amorphous TiO₂ surface bearing 4.1 OH groups per nm², MoCl5 adsorbed on a full inhibitor layer of butylphosphonic acid (bound by BuPO3H2 + OH* → PC4H10O3* + H2O; 3.4 per nm²), 10 Pa gas pressure, 1.46 nm² cell; transition-state theory on HSE06-D3(BJ)//r²SCAN+rVV10 (remark: not checked against measurements; one patch of a glass that a learned potential made; with estimated vibrations); base-10 logarithm of the equilibrium fractional coverage of the intact adsorbate at 400 °C, without reactions: -6.8
Cu native-oxide surrogate, Cu₂O(100) with 5.6 bridging OH per square nanometer, MoCl5 adsorbed on a full inhibitor layer of acetic acid (bound by AcOH + OH* → C2H3O2* + H2O; 5.6 per nm²), 10 Pa gas pressure, 1.43 nm² cell; transition-state theory on rev-vdW-DF2//r²SCAN+rVV10 (remark: not checked against measurements; its electronic state is in doubt; with estimated vibrations); base-10 logarithm of the equilibrium fractional coverage of the intact adsorbate at 400 °C, without reactions: -8.3
bare Pt(111), tetrakis(dimethylamido)hafnium adsorbed on a full inhibitor layer of butanethiol (bound by BuSH → C4H9S* + ½ H2; 5.4 per nm²), less one molecule per cell,, 1.67 nm² cell, gas at 10 Pa; transition-state theory on r²SCAN+rVV10 (remark: not checked against measurements; with estimated vibrations); base-10 logarithm of the equilibrium fractional coverage of the intact adsorbate at 250 °C, without reactions: -8.8
bare Mo(110), tetraisopropoxohafnium adsorbed, 1.54 nm² cell, gas at 10 Pa; transition-state theory on rev-vdW-DF2//r²SCAN+rVV10 (remark: this method missed its lab check on desorption); base-10 logarithm of the equilibrium fractional coverage of the intact adsorbate at 250 °C, without reactions: 0.0
amorphous Si3N4 with 4.3 NH2 and 4.3 NH per nm², (1,3-cyclohexadiene)(p-cymene)ruthenium adsorbed, 1.16 nm² cell, gas at 10 Pa; transition-state theory on rev-vdW-DF2//r²SCAN+rVV10 (remark: not checked against measurements; one patch of a glass that a learned potential made; the slab has a lower form); base-10 logarithm of the equilibrium fractional coverage of the intact adsorbate at 250 °C, without reactions: -6.7
bare W(110) surface, bis(cyclopentadienyl)dihydridomolybdenum adsorbed on a full inhibitor layer of acetic acid (bound by AcOH → C2H3O2* + ½ H2; 7.4 per nm²), less one molecule per cell,, 10 Pa gas pressure, 1.48 nm² cell; transition-state theory on r²SCAN+rVV10 (remark: not checked against measurements; with estimated vibrations); base-10 logarithm of the equilibrium fractional coverage of the intact adsorbate at 250 °C, without reactions: -9.7
amorphous SiO₂ surface bearing 4.1 OH groups per nm², (tert-butyl)phosphine adsorbed, 10 Pa gas pressure, 1.45 nm² cell; transition-state theory on HSE06-D3(BJ)//r²SCAN+rVV10 (remark: not checked against measurements; one patch of a glass that a learned potential made; the slab has a lower form); base-10 logarithm of the equilibrium fractional coverage of the intact adsorbate at 250 °C, without reactions: -4.0
bare Ru(0001), trimethylaluminium adsorbed on a full inhibitor layer of (dimethylamino)trimethylsilane (bound by SiMe3(NMe2) → SiC5H14N* + ½ H2; 1.9 per nm²), 1.57 nm² cell, gas at 10 Pa; transition-state theory on rev-vdW-DF2//r²SCAN+rVV10 (remark: not checked against measurements; the inhibitors move aside, over an unknown barrier; with estimated vibrations); base-10 logarithm of the equilibrium fractional coverage of the intact adsorbate at 250 °C, without reactions: -7.9
amorphous HfO₂ surface bearing 6.7 OH groups per nm², tricarbonyl(trimethylenemethane)ruthenium adsorbed on a full inhibitor layer of 3-hexyne (bound by hexyne + H* → C6H11*; 2.5 per nm²), less one molecule per cell,, 10 Pa gas pressure, 1.19 nm² cell; transition-state theory on ωB97M-V//r²SCAN+rVV10 (remark: not checked against measurements; one patch of a glass that a learned potential made; with estimated vibrations); base-10 logarithm of the equilibrium fractional coverage of the intact adsorbate at 250 °C, without reactions: -6.0
amorphous MoO₃, OH coverage 4.1 nm⁻² (native MoOx model), MoCl5 adsorbed on a full inhibitor layer of butanethiol (bound by BuSH + OH* → C4H9S* + H2O; 4.1 per nm²), 10 Pa gas pressure, 1.46 nm² cell; transition-state theory on optB88-vdW//r²SCAN+rVV10 (remark: not checked against measurements; one patch of a glass that a learned potential made; with estimated vibrations); base-10 logarithm of the equilibrium fractional coverage of the intact adsorbate at 400 °C, without reactions: -6.3
bare Co(0001) surface, butanethiol adsorbed, 10 Pa gas pressure, 0.84 nm² cell; transition-state theory on optB88-vdW//r²SCAN+rVV10 (remark: not checked against measurements); base-10 logarithm of the equilibrium fractional coverage of the intact adsorbate at 250 °C, without reactions: -0.9
amorphous Al2O3 with 7.2 OH per nm², Mo(CO)6 adsorbed on a full inhibitor layer of 1,2,4-triazole (bound by triazole + OH* → C2H2N3* + H2O; 2.7 per nm²), 1.11 nm² cell, gas at 10 Pa; transition-state theory on HSE06-D3(BJ)//r²SCAN+rVV10 (remark: not checked against measurements; one patch of a glass that a learned potential made; the slab has a lower form; with estimated vibrations); base-10 logarithm of the equilibrium fractional coverage of the intact adsorbate at 250 °C, without reactions: -5.1
bare Cu(100) surface, HfCl4 adsorbed on a full inhibitor layer of aniline (bound by aniline → C6H6N* + ½ H2; 3.9 per nm²), 10 Pa gas pressure, 1.01 nm² cell; transition-state theory on optB88-vdW//r²SCAN+rVV10 (remark: not checked against measurements; with estimated vibrations); base-10 logarithm of the equilibrium fractional coverage of the intact adsorbate at 250 °C, without reactions: -6.3
bare TiN(100) slab, bis(ethylcyclopentadienyl)ruthenium adsorbed on a full inhibitor layer of butyltrihydroxysilane (bound by Si(nBu)(OH)3 → SiC4H11O3* + ½ H2; 5.6 per nm²), less one molecule per cell,, 10 Pa gas pressure, 1.78 nm² cell; transition-state theory on optB88-vdW//r²SCAN+rVV10 (remark: not checked against measurements; with estimated vibrations); base-10 logarithm of the equilibrium fractional coverage of the intact adsorbate at 250 °C, without reactions: -6.9
hydroxylated m-ZrO₂(1̄11) with 4.5 bridging OH/nm², H2 adsorbed on a full inhibitor layer of acetic acid (bound by AcOH + OH* → C2H3O2* + H2O; 4.5 per nm²), 10 Pa gas pressure, 1.33 nm² cell; transition-state theory on optB88-vdW//r²SCAN+rVV10 (remark: r2SCAN+rVV10 missed its lab check on layers' densities and losses); base-10 logarithm of the equilibrium fractional coverage of the intact adsorbate at 250 °C, without reactions: -7.5
amorphous WO3 with 4.1 OH per nm² (a model of tungsten's native oxide), tricarbonyl(trimethylenemethane)ruthenium adsorbed, 1.46 nm² cell, gas at 10 Pa; transition-state theory on HSE06-D3(BJ)//r²SCAN+rVV10 (remark: not checked against measurements; one patch of a glass that a learned potential made); base-10 logarithm of the equilibrium fractional coverage of the intact adsorbate at 250 °C, without reactions: -7.9
native oxide of Co metal (wurtzite CoO(0001) model, 5.7 bridging OH groups per nm²), HfCl4 adsorbed, 10 Pa gas pressure, 1.40 nm² cell; transition-state theory on rev-vdW-DF2//r²SCAN+rVV10 (remark: not checked against measurements; includes a rearrangement of the surface; this method nearly closes the oxide's gap); base-10 logarithm of the equilibrium fractional coverage of the intact adsorbate at 250 °C, without reactions: 0.0